First-principles data

At the r²SCAN level, orthorhombic Al<sub>2</sub>CO in Pna2<sub>1</sub>, #33 shows a powder d of 1.52 pm/V.
According to r²SCAN, Al3BN4 in Cm has a powder d of 1.45 pm/V, a largest d with pump and harmonic polarised alike of 2.43 pm/V and a Miller ratio of 0.034 pm/V.
According to r²SCAN, orthorhombic ordered Ba<sub>0.5</sub>Ca<sub>0.5</sub>Al<sub>2</sub>O<sub>4</sub> in Imm2, #44 has a powder d of 0.43 pm/V and a largest d with pump and harmonic polarised alike of 0.53 pm/V.
According to r²SCAN, cubic Na<sub>3</sub>SbO<sub>3</sub> in I-43m, #217 has a powder d of 0.25 pm/V and a largest d with pump and harmonic polarised alike of 0.34 pm/V.